{"formula": "SiH2 adsorbed on Si(111), with one H on each top Si atom", "case": "coverage 0.87 per nm², reacted: SiH3 (with H from the surface, on Si)", "xc": "r2SCAN+rVV10", "remark": "not checked against measurements", "E_ads for reactive adsorption from the gas phase (negative if exothermic) [eV]": -3.01}
{"formula": "Hf(NMe2)4 adsorbed on amorphous HfO2 with 6.7 OH per nm²", "case": "coverage 0.84 per nm², reacted: HfC8H25N4 (with H from the surface, on Hf and O)", "xc": "r2SCAN+rVV10", "remark": "not checked against measurements; one small patch, and a learned potential made the glass; other products may be lower", "E_ads for reactive adsorption from the gas phase (negative if exothermic) [eV]": -3.05}
{"formula": "Zr(OiPr)4 adsorbed on α-cristobalite SiO2(101) with 4.9 single silanols per nm²", "case": "coverage 0.61 per nm², reacted: ZrC12H29O4 (with H from the surface, on O)", "xc": "r2SCAN+rVV10", "remark": "this method missed its lab check; counts from the monomer, though the vapour can be largely dimers; other products may be lower", "E_ads for reactive adsorption from the gas phase (negative if exothermic) [eV]": -2.12}
{"formula": "PF₅ bound to hydroxylated α-Al₂O₃(0001), areal density of bridging OH 15.3/nm²", "case": "coverage 0.73 per nm², reacted: split into POHF4 (with OH from the surface, unbound) and F (on Al), 1 P-F bond opened", "xc": "HSE06-D3//r2SCAN+rVV10", "remark": "not checked against measurements; other products may be lower", "E_ads for reactive adsorption from the gas phase (negative if exothermic) [eV]": -1.72}
{"formula": "Si₂Cl₆ on the Ti-ended clean TiN(111) slab", "case": "coverage 1.08 per nm², reacted: split into Si2 (on Ti) and 6 × Cl (on Ti), 6 Si-Cl bonds opened", "xc": "rev-vdW-DF2", "remark": "the same calculation in r2SCAN+rVV10 missed its lab check; other products may be lower", "E_ads for reactive adsorption from the gas phase (negative if exothermic) [eV]": -13.27}
{"formula": "InMe3 adsorbed on bare cubic TaN(100), distorted", "case": "coverage 0.65 per nm², reacted: split into InCH3 (on Ta) and 2 × CH3 (on Ta), 2 In-C bonds opened", "xc": "rev-vdW-DF2", "remark": "the same calculation in r2SCAN+rVV10 missed its lab check; the thin slab distorts; the surface is metastable, as it has a lower form; other products may be lower", "E_ads for reactive adsorption from the gas phase (negative if exothermic) [eV]": -2.66}
{"formula": "CF₂ on fluorinated TiO₂(101) (anatase) carrying 5.2 terminal F and 5.2 bridging F per square nanometre", "case": "coverage 0.86 per nm², reacted: CF3 (with F from the surface, on Ti)", "xc": "HSE06-D3//r2SCAN+rVV10", "remark": "not checked against measurements; other products may be lower", "E_ads for reactive adsorption from the gas phase (negative if exothermic) [eV]": -0.68}
{"formula": "SiH2(NMe2)2 adsorbed on bare Ir(111)", "case": "coverage 0.98 per nm², reacted: split into SiC4H12N2 (on Ir) and 2 × H (on Ir), 2 Si-H bonds opened", "xc": "r2SCAN+rVV10", "remark": "this method missed its lab check; other products may be lower", "E_ads for reactive adsorption from the gas phase (negative if exothermic) [eV]": -4.29}